First-principles data

According to DFT-r2SCAN, H bound to the Nb vacancy in niobium disilicide (NbSi2) in No. 180 (H coordinated by 2 Si and 1 Nb) has a shortest H-Si distance of 1.76 Å, a shortest H-Nb distance of 1.89 Å and a distance of H from the nearest ideal Nb site (a vacated one) of 1.71 Å.